Calculated properties

r2SCAN+rVV10 gives a slab model of the orthorhombic Pca21 Hf0.5Zr0.5O2 (011) surface (free-standing, 8 cation layers) (P ∥ c, alt. Hf/Zr planes, Cl⁻ ads. on (+) face, H⁺ ads. on (−) face, 1 each per 37 Å²) (remark: not checked against measurements; sensitive to the arrangement of H) a vacuum level at the polarization's positive face minus that at its negative face of 2.65 eV.
HSE06 on r2SCAN+rVV10 geometries predicts that a slab model of the orthorhombic Pca21 ZrO2 (001) surface (free-standing, 6 cation layers) (c-axis polarization, per 27 Å² cell: 1 extra F⁻ on the positive side, 1 extra H⁺ on the negative side) (remark: not checked against measurements; sensitive to the arrangement of H) has a vacuum level at the polarization's positive face minus that at its negative face of -0.19 eV.
r2SCAN+rVV10 gives a free-standing (001) film of 6 cation layers cut from polar orthorhombic (Pca21) HfO2 (polar axis c, with 1 × (F⁻ added on the positive face and H⁺ added on the negative face) per 26 Å² cell) (remark: not checked against measurements; sensitive to the arrangement of H) a vacuum level at the polarization's positive face minus that at its negative face of -0.11 eV.